Q: What does r2SCAN give for Zr3Pt4Sb4 in I-42m?
A: The electron effective mass m* is 0.41 m_e.